LaNi4Sr (F-43m, cubic) by DFT-r2SCAN -> unscreened plasma energy of free electrons 3.12 eV, lowest plasmon 9.19 eV, plasmonic quality −ε1/ε2 at 633 nm 0.09, sunlight absorbed by an opaque piece 41 %, daylight through a 10 nm film 26 %, mean interband ε2 from 800 to 2500 nm 44
Au2Pd5Pt5 (P-1, triclinic) by DFT-r2SCAN -> formation energy -0.01 eV per atom
AuGa3La2 (Pmm2, orthorhombic) by DFT-r2SCAN -> nearest neighbours (Ga–Ga) 2.50 Å, nearest neighbours (Au–Ga) 2.56 Å, nearest neighbours (La–Ga) 3.31 Å, nearest neighbours (La–Au) 3.33 Å
HfZrFe2 (P4/mmm) by DFT-r2SCAN -> interband ε2 (3 eV) 22, interband ε2 (5 eV) 12
Br6CsSrU (P-31c, trigonal) by r2SCAN+U -> calculated least direct gap 2.58 eV, calculated band gap with spin-orbit coupling 2.34 eV
C5H4ClN3O2 (Pnma) by r2SCAN+rVV10 -> mean Bader basin volume (C) 8.8 Å³, mean Bader basin volume (H) 4.2 Å³, mean Bader basin volume (O) 15.3 Å³, mean Bader basin volume (N) 12.2 Å³, mean Bader basin volume (Cl) 26.9 Å³
MgS (F-43m, cubic) by DFT-r2SCAN -> r2SCAN gap without the coupling 4.14 eV
BiEuNa3Sb2Sr2 (Amm2, orthorhombic) by r2SCAN+rVV10 -> mean electron effective mass 0.23 electron masses
NaLa4AuO8 (Cmmm) by DFT-r2SCAN -> electron density of states mass 2.4 m_e, effective density of conduction states at 300 K 9.2e+19 per cm³, distance to the next conduction band 2.00 eV, hole mass 3.4 m_e, hole density of states mass 6.1 m_e, effective density of valence states at 300 K 3.8e+20 per cm³
KEu(SO4)2 (P-1) by DFT-r2SCAN -> calculated band gap 0.42 eV
AlInPt (Pnma, orthorhombic) by DFT-r2SCAN -> field gradient Vzz (In) 3.91 ×10²¹ V/m², field gradient's asymmetry (In) 0.78, quadrupole coupling size (In) 73.0 MHz, highest NQR line (In) 11.5 MHz, field gradient Vzz (Al) -0.51 ×10²¹ V/m², field gradient's asymmetry (Al) 0.97
La3CuSe6 (P21/m) by DFT-HSE06 -> calculated least direct gap 1.78 eV, calculated band gap with spin-orbit coupling 1.74 eV